DFT (PBEsol) gives the (010) facet of Ca2AlSi (Amm2) (11.1 Å thick) a calculated band gap of 0.0 eV.